Simulation summary

In4S3 (C2/m) (temperature: 900, bands: hse06, carriers: holes, doping: 19) was studied in AMSET without the carriers' screening of phonons (r2SCAN's bands fitted to HSE06's, with spin-orbit coupling), where its p-type carrier mobility at 900 K computed with AMSET equals 0.0 cm²/Vs, its hole drift mobility along the second-best axis at T = 900 K from AMSET equals 0.0 cm²/Vs, its relative contribution of polar optical phonons to hole scattering in the pure crystal at 900 K equals 96 %, its 1/τ_POP (holes, pure crystal, 900 K) equals 1516.1 per ps, its μ_h (p = 10¹⁹ cm⁻³, 900 K, AMSET) equals 0.0 cm²/Vs and its AMSET-predicted p-type electrical conductivity at a carrier density of 10¹⁹ cm⁻³ and T = 900 K equals 0.00 S/cm.
Within Boltzmann equation in r2SCAN, Al2SnSi2O8 (C2/c) (temperature: 300) is found to have a r2SCAN average phonon linewidth-to-frequency ratio at room temperature of 2.2 % and a proportion of κ_L due to wave-like phonon tunnelling at room temperature (Boltzmann equation, r2SCAN) of 25.93 %.
The (0001) surface of Al6WO12 (R-3) was studied in r2SCAN, where its γ_surf equals 0.10 J m-2.
The (010) surface of Ni3O4 (Cmmm) was studied in r2SCAN+U (remark: may be polar), where its γ_surf equals 1.37 J m-2.
Within Boltzmann equation in PET-MAD, on a structure that the potential relaxed and DFT didn't, vanadyl phosphate (P4/n, #85) (temperature: 300) is found to have a relative coherence contribution to the lattice thermal conductivity at room temperature (BTE, machine-learned potential) of 3.67 %, a 4-phonon scattering normalised by total scattering for heat-transporting modes at room temperature (phonon Boltzmann equation, MLFF) of 8.5 %, a MLIP-BTE mean free path Λ_50 at 50% thermal conductivity accumulation at room temperature of 29.1 nm, a κ_lat (a axis, 300 K, MLIP-BTE) of 10.92 W/(m K), a lattice contribution to the thermal conductivity along b at room temperature (Boltzmann transport, ML interatomic potential) of 10.92 W/(m K) and a lattice thermal conductivity κ_L in the c direction at room temperature from the phonon BTE with a machine learning interatomic potential of 2.55 W/(m K).
Zn₄GeAs₂S₃ (I4̄m2, #119) was studied in HSE06, where its calculated band-gap energy equals 1.28 eV.
InAsS (Pnma, #62) was studied in HSE06, where its calculated E_g (direct) equals 1.73 eV.
gallium monochloride (Fm3̄m, #225) was studied in r2SCAN+D4, where its magnetic moment equals 0.00 μB per atom.
Within Meep, on r2SCAN with the gap of HSE06, NaLiYScSeS3 (R3m) is found to have a polarization contrast ratio of the wire grid at a wavelength of 193 nm of 53.3 dB and a WGP transmittance T at λ = 193 nm of 28 %.
Within PBEsol, AlOs₄Si₃ (P4/mmm, #123) is found to have a magnetic moment of 0.00 μB per atom.
calcium orthostannate (Pbam, #55) was studied in HSE06, where its calculated E_g (direct) equals 4.62 eV. Experiment gives Ca2SnO4 (Pbam) a band gap of 5.05 eV.
GaInHf₄C₂ (P6̄m2, #187) was studied in r2SCAN, where its magnetic moment equals 0.00 μB per atom.
Within r2SCAN, Ga2MoN4 (R-3) is found to have a formation enthalpy of -0.41 eV per atom.
Within HSE06, ordered Hf₀.₇₅Zr₀.₂₅O₂ (I4̄2m, #121) is found to have a calculated E_g (direct) of 6.19 eV.
Al₂ZnGeN₄ (Pmn2₁, #31) (temperature: 300) was studied in HSE06, where its BTE-predicted c-direction phonon thermal conductivity κ_ph at room temperature in HSE06 equals 76.31 W/(m K).
CdAg₂SiO₄ (I4̄, #82) was studied in r2SCAN, where its formation enthalpy equals -1.46 eV per atom.
Within r2SCAN, Cu₆PtPd (Fm3̄m, #225) is found to have a calculated density of 11.39 g/cm3, an energy relative to competing phases of -4 meV atom⁻¹, a cohesive energy of 4.28 eV per atom and a total DOS at the Fermi energy of 0.38 per eV per atom.
BiLa₃ (Pm3̄m, #221) was studied in r2SCAN, where its calculated density equals 7.98 g/cm3, its energy relative to competing phases equals 80 meV atom⁻¹, its cohesive energy equals 4.13 eV per atom and its total DOS at the Fermi energy equals 1.23 per eV per atom.
Within PBEsol+DMFT at 600 K with no U on the anions, CrMn₂O₆ (P4₂/mnm, #136) (double counting: following, bands: pbesol, kelvin: 600, wavelength: 633) (remark: as a metal, which may be false) is found to have an E_g (paramagnetic, DMFT optics) of 0.0 eV, a reflectivity at 633 nm (DMFT) of 33 %, an α(633 nm) from DMFT of 25.2 per μm, a ∫σ_DMFT(ω)dω/∫σ_band(ω)dω for ħω below 0.5 eV of 9 %, a DMFT solar absorptance of a flat metal surface of 68 % and a T_vis of a 10 nm metal film from DMFT of 48 %.
Within r2SCAN, Sc₃SiSe₂ (130) (Immm, #71) is found to have an electron work function of 3.42 eV.
ScNaS₂ (R3̄m, #166) was studied in r2SCAN+rVV10, where its calculated density equals 2.76 g/cm3, its energy relative to competing phases equals -174 meV atom⁻¹ and its cohesive energy equals 4.91 eV per atom.
Within r2SCANh, of the electrons alone, at long wavelengths, Ga₂SrAs₂O (R3m, #160) is found to have a birefringence of 0.501 and a refraction index of 2.765.
Within r2SCAN, beta-As2Te3 (R-3m) (carriers: electrons, per-atom: 0.1) (remark: the doped crystal may be unstable) is found to have a superconducting critical temperature T_c with 0.1 added electrons per atom in r2SCAN of 15.7 K, a T_c (anisotropic, r2SCAN, 0.1 e⁻/atom doping) of 16.3 K, a r2SCAN λ_ep at 0.1 e⁻/atom doping of 2.03 and an Allen-Dynes logarithmic average frequency ω_ln for n-type doping of 0.1 carriers per atom, calculated with r2SCAN of 7.6 meV.
Within r2SCAN, Nb₂Ti₃Sr₄O₁₅ (011̄2) (R3̄m, #166) is found to have an ionisation energy of 5.77 eV.